Computed values

DFT (LDA) run on ZnScInO₄ [R3m, no. 160] finished: hole mass (harmonic mean over directions) = 1.878 m_e
PET-MAD-S 1.6+D3(BJ) (machine-learned potential) run on TaNaO₃ [Pnma, no. 62], at 8 GPa finished: enthalpy relative to the Pm-3m structure = -69.49 meV/atom
CHGNet 0.3.0 (machine-learned potential) run on Na3Y3Se5S [Cm], at 4 GPa finished: volume = 23 Å³ per atom
PET-OMat-S (machine-learned potential) run on HgZnSSe [R3m, no. 160] finished: elastic constant C44 = 19.52 GPa, Poisson's ratio (Hill average) = 0.317, longitudinal speed of sound in a polycrystal = 3.614 km/s, transverse speed of sound in a polycrystal = 1.869 km/s, elastic Debye temperature = 212.4 K
DFT (PBE) run on Cd₂MnLi₂Si₃ [Pn3̄m, no. 224] finished: net magnetic moment = 0.5 μB per atom
DFT (LDA) run on Al₈Mo₃ [C2/m, no. 12] finished: density of states within about 0.4 eV of the Fermi level = 0.203 states/eV per atom
r2SCAN+rVV10 run on GeSb2S2Te2 [I-4m2] finished: formation energy = 0.0 eV per atom
MACE-MPA-0 (machine-learned potential) run on In₂Li₂SiGe₃O₁₂ [P1, no. 1] finished: formation energy = -2.1 eV per atom